{"formula": "monoclinic In31 S16 Sn16 W1", "sg": "#3", "xc": "r2SCAN+rVV10", "shear modulus μ [GPa]": 17, "Young's modulus of elasticity [GPa]": 45}
{"formula": "monoclinic O6 Si2 Zr1", "sg": "#15", "xc": "r2SCAN", "shear modulus μ [GPa]": 52, "Young's modulus of elasticity [GPa]": 130}